Formula; Symmetry; System; measured; Functional; Result
GeV2O7; P-421m; -; -; derived from HSE06, and from the study of self-trapping (r2SCAN+rVV10, with the carrier's self-interaction removed), with any spin-orbit correction; computed separation of the self-trapped hole level from the CBM (any SOC correction included in the gap) 2.98 eV
chalcopyrite AlAgS2(110) surface; I-42d, tetragonal; slab: large; -; the study of adsorption in HSE06+D4 (starting from r2SCAN's structures); CO adsorption energy (HSE06+D4) -0.65 eV
Sc14K4S21; C2/m, monoclinic; -; -; r2SCAN; computed VBM–CBM gap 0.00 eV
B-type Sc2O3; C2/m, monoclinic; -; Sc2O3 (cubic, Ia-3): band gap 6.0 eV; HSE06; computed VBM–CBM gap 5.26 eV